Calculated properties

Cl⁻ formation from gaseous GeH2Cl2 by electron-induced ion-pair dissociation, leaving GeH2Cl⁺
functional: B2GP-PLYP-D3(BJ)//ωB97X-D3(BJ)
remark: not checked against measurements
0 K thermochemical threshold energy: 8.48 eV

C dopant at the coincidence-matched Ru(0001)–Ti(0001) heterointerface, most stable site, one solute atom per 1.01 nm², matched at 16:13 surface cells, rotated by 13.9°, Ti strained by 2.2% and 2.2%
functional: r2SCAN
remark: an idealized interface, with no sites tried inside the Ti; a lower, rearranged form isn't counted
distance between the carbon solute and its closest ruthenium neighbor: 2.04 Å
distance between the carbon solute and its closest titanium neighbor: 2.17 Å
C solute Voronoi volume: 10.1 Å^3

decomposition of chemisorbed or physisorbed CH3NH2 to surface-bound CH3NH and H on Hf/N-terminated HfN(100)
functional: harmonic transition-state theory on r2SCAN+rVV10//rev-vdW-DF2
remark: the same calculation in rev-vdW-DF2 missed its lab check on barriers; the program warned about an electronic state; the barrier may be too low, as DFT didn't follow the whole path
log₁₀ of the forward rate constant k_f (s⁻¹) at 200 °C: 3.4
log₁₀ of the forward rate constant k_f (s⁻¹) at 300 °C: 5.1
log₁₀ of the forward rate constant k_f (s⁻¹) at 400 °C: 6.2
log10(k_rev/s⁻¹) at 300 °C, per site at unit coverages: -1.5
log10 γ at 300 °C, γ = reaction probability per gas-surface collision: -0.4

OH-terminated amorphous TiO2 (4.1 OH nm⁻²), reaction C4H10O3P* + H2O → BuPO3H2 + OH* at a full inhibitor layer of butylphosphonic acid (bound by BuPO3H2 + OH* → PC4H10O3* + H2O; 3.4 per nm²), 1.46 nm² periodic slab model
functional: r2SCAN+rVV10
remark: an unconfirmed saddle; one patch of a glass that a learned potential made; the saddle covers only an earlier part of the step; the saddle covers only part of the step; the top comes before the co-reactant splits
H–O separation at the saddle point for the bond that forms: 2.31 Å
O–Ti separation at the saddle point for the bond that forms: 2.82 Å
d_TS(O–H) of the bond cleaved in the reaction: 0.96 Å
shorter of the two scissile oxygen–titanium bond distances at the transition state: 1.96 Å
oxygen–titanium distance in the transition state for the longer of the two such bonds broken in the reaction: 2.81 Å
TS imaginary frequency (lower bound): 62 1/cm

gas-phase dissociative electron attachment e⁻ + BMe(OH2) → B(OH2) + CH3⁻
functional: PBE0-D3(BJ)//ωB97X-D3(BJ)
remark: not checked against measurements
0 K thermochemical threshold energy: 3.86 eV

the bcc W(110) / C40 VSi2(0001) junction, listed from the bottom up, matched at 10:4 surface cells, strained by up to 0.5%, each crystal's close-packed rows turned from the last one's by 4°
functional: r2SCAN + Landauer transport
remark: this method missed its lab check on sharp joins of pure metals; an idealized interface
RA product: 3.44 fΩ m²
R̄ (incident from bottom W): 76.4 %
mean electron reflection probability for incidence from the upper VSi2: 53.4 %
Landauer conductance per unit cross-sectional area: 0.1887 ×10¹⁵ S/m²

(101) surface of α-cristobalite SiO2 with a single-silanol density of 4.9 nm⁻², surface O atom (bonded to H and Si, and to Sn of the adsorbate; donating an H bond to O; 0.3 Å below the adsorbate-free surface's top heavy atom) beside intact adsorbed Sn(OMe)4, adsorbed at a surface density of 0.61 × 10¹⁴ per cm²
functional: r2SCAN+rVV10
O-H bond distance: 0.98 Å
O-Si bond distance: 1.65 Å
r(O_surf–Sn_ads): 2.41 Å
donated H-bond length (H···O): 1.89 Å

gas-phase dissociative ionization e⁻ + ZnH(hmds) → Zn(hmds)⁺ + H + 2 e⁻, hmds: bis(trimethylsilyl)amido
functional: PBE0-D3(BJ)//ωB97X-D3(BJ)
remark: not checked against measurements
0 K thermochemical threshold energy: 10.59 eV

hydroxylated monoclinic HfO2(-111) surface (2.3 terminal OH/nm², 2.3 bridging OH/nm²), surface O atom (bonded to 2 H and Hf; donating an H bond to O; 0.4 Å above the adsorbate-free surface's top heavy atom) beside reacted HCOOH (split into CHO2 (on Hf) and H (on O)), adsorbed at a surface density of 0.76 × 10¹⁴ per cm²
functional: HSE06 ΔSCF on r2SCAN+rVV10 geometries
remark: its lab check passed, but had no case like this; other products may be lower
E_B(O 1s) (adsorbate-free surface E_vac = 0, calibrated to one experimental line): 538.48 eV
ΔE_B(O 1s) relative to the substrate line: 3.28 eV

gaseous MoMe(CO), name: carbonyl(methyl)molybdenum
functional: PBE0-D3(BJ)//ωB97X-D3(BJ)
remark: not checked against measurements
vertical IP: 7.72 eV
AIE: 6.89 eV

the gas-phase dissociation TiCp(OMe)3 → TiCp(OMe)2 + OCH3
functional: ωB97M-V//ωB97X-D3(BJ)
remark: not checked against measurements
BDE at 0 K: 3.35 eV

HfF4(100), reaction Hf(OCH3)2* + 2 F* → Hf vacancy + HfF2(OCH3)2(g) at a top Hf atom (originally bonded to 6 F), in-plane supercell area: 1.52 nm2
functional: r2SCAN+rVV10
remark: not checked against measurements; a state may be metastable
energy cost of releasing the etch product from the surface into the gas phase: 4.25 eV

β-Si3N4(0001) with 6.0 × 10¹⁴ F/cm² and 6.0 × 10¹⁴ NH/cm², after taking up 4.0 × 10¹⁴ HF/cm², in-plane supercell area: 1.50 nm2
functional: r2SCAN+rVV10
remark: a rebuilt layer, which a real surface needn't reach; from a provisional projection
avg. ICOHP(N–Si) before modification (intact back bonds, lifted surface N bound to 1 added H): -8.79 eV
bond-averaged ICOHP after modification between a lifted surface N bound to 1 added H and the Si neighbours to which it is still back-bonded: -9.45 eV

the reaction WO2Cl2* + Si* → WO2Cl* + SiCl* on W(110)
functional: harmonic transition-state theory on r2SCAN+rVV10//rev-vdW-DF2
remark: the same calculation in rev-vdW-DF2 missed its lab check on barriers; a pose with a barely broken bond is lower
log10 of the site-normalized forward rate constant in s⁻¹ at unit coverages, 200 °C: 5.5
log10 of the site-normalized forward rate constant in s⁻¹ at unit coverages, 300 °C: 6.8
log10 of the site-normalized forward rate constant in s⁻¹ at unit coverages, 400 °C: 7.7

cubic Ir [No. 225], stretched equally in all directions within (111), thickness unconstrained
functional: PBEsol
remark: not checked against measurements; in r2SCAN an instability sets in before the peak
ideal biaxial strength (first maximum of the true stress): 46.6 GPa
nominal equibiaxial strain at the stress maximum: 13 %

hydroxylated m-ZrO2(-111) (4.5 bridging OH/nm²) after adsorption of 3.0 HF/nm², in-plane supercell area: 1.33 nm2
functional: r2SCAN+rVV10
remark: a rebuilt layer, which a real surface needn't reach
initial mean Bader charge of surface Zr later bonded to 1 added F: 2.67 e
final-state mean Bader charge of surface zirconium bonded to 1 added F: 2.72 e
mean Zr–O back-bond length before modification, for back bonds that stay intact, surface Zr bonded to 1 of the added F: 2.150 Å
mean Zr–O back-bond length after modification, intact back bonds of surface Zr bonded to 1 added F: 2.180 Å